Computed values

| Compound | Symmetry | Functional | Remark | Energy of mixing from SnSTe and SnSeTe in the P21/m structure [meV/atom] |
|---|---|---|---|---|
| ordered SnSe0.5S0.5Te | #6 | HSEsol | doubtful: it includes the strain energy of another functional's geometry | 1.767 |